First-principles data

With r2SCAN, we obtain for Mn3Co4Ge (I4/mmm) a density of 8.55 g cm⁻³, an energy relative to the most stable decomposition products of 37 meV per atom, an E$_{coh}$ of 4.25 eV/atom and a total density of states (TDOS) at E$_F$ of 0.63 per eV per atom.
With r²SCAN+rVV10, we obtain for K$_4$Sr$_{28}$Sn$_{11}$Bi$_{28}$ (P23) a density of 5.93 g cm⁻³, an energy relative to the most stable decomposition products of 71 meV per atom and an E$_{coh}$ of 3.14 eV/atom.
With r2SCAN, we obtain for Pd$_4$BH$_3$ (Pbam) a density of 9.37 g cm⁻³, an energy relative to the most stable decomposition products of 83 meV per atom, an E$_{coh}$ of 3.78 eV/atom and a total density of states (TDOS) at E$_F$ of 0.20 per eV per atom.
Calculations on ZnPt$_3$O$_7$ (Pmn2$_1$) with r2SCAN yield a density of 9.64 g cm⁻³ and an E$_{coh}$ of 4.25 eV/atom.
With r²SCAN+rVV10, we obtain for Sc$_2$MgAl$_5$ (P4/mmm) a density of 2.92 g cm⁻³, an energy relative to the most stable decomposition products of 22 meV per atom, an E$_{coh}$ of 4.04 eV/atom and a total density of states (TDOS) at E$_F$ of 0.34 per eV per atom.
With r²SCAN+rVV10, we obtain for La$_2$GeTe (R$\bar{3}$m) a density of 6.10 g cm⁻³, an energy relative to the most stable decomposition products of -10 meV per atom, an E$_{coh}$ of 5.25 eV/atom and a total density of states (TDOS) at E$_F$ of 0.09 per eV per atom.
Calculations on Cu$_5$ZnPt$_2$O$_8$ (Cmmm) with r²SCAN+U yield a density of 8.16 g cm⁻³ and an energy relative to the most stable decomposition products of 19 meV per atom.
Calculations on CaPt$_3$S$_4$ (Pm$\bar{3}$n) with r2SCAN yield a density of 8.55 g cm⁻³, an energy relative to the most stable decomposition products of 67 meV per atom and a total density of states (TDOS) at E$_F$ of 0.04 per eV per atom.
Calculations on Sb$_4$Se$_3$ (R$\bar{3}$m) with rev-vdW-DF2 yield a density of 6.05 g cm⁻³, an energy relative to the most stable decomposition products of 2 meV per atom and a total density of states (TDOS) at E$_F$ of 0.03 per eV per atom.
Calculations on Ca$_2$Pd$_6$H (Fm$\bar{3}$m) with r2SCAN yield a density of 8.62 g cm⁻³, an energy relative to the most stable decomposition products of 31 meV per atom, an E$_{coh}$ of 3.99 eV/atom and a total density of states (TDOS) at E$_F$ of 0.36 per eV per atom.
With r2SCAN, we obtain for BaPbHf$_2$(BO$_3$)$_4$ (P$\bar{1}$) a density of 6.13 g cm⁻³, an energy relative to the most stable decomposition products of 6 meV per atom and an E$_{coh}$ of 6.79 eV/atom.
With r2SCAN, we obtain for ErHg (Pm$\bar{3}$m) a density of 12.52 g cm⁻³, an energy relative to the most stable decomposition products of -57 meV per atom and a total density of states (TDOS) at E$_F$ of 0.61 per eV per atom.
With r²SCAN+rVV10, we obtain for In2AsP (I-42d) a density of 5.21 g cm⁻³, an energy relative to the most stable decomposition products of 2 meV per atom and an E$_{coh}$ of 3.33 eV/atom.
With r2SCAN, we obtain for CdO$_2$ (P4$_2$/mnm) a density of 6.21 g cm⁻³, an energy relative to the most stable decomposition products of 636 meV per atom and an E$_{coh}$ of 2.46 eV/atom.
Calculations on CeCmO$_4$ (R$\bar{3}$m) with r2SCAN yield a density of 9.39 g cm⁻³, an energy relative to the most stable decomposition products of 9 meV per atom and an E$_{coh}$ of 6.55 eV/atom.
With r2SCAN, we obtain for Ra$_2$Sr$_2$HgSi (P2$_1$/m) a density of 5.85 g cm⁻³, an energy relative to the most stable decomposition products of 67 meV per atom, an E$_{coh}$ of 2.28 eV/atom and a total density of states (TDOS) at E$_F$ of 0.61 per eV per atom.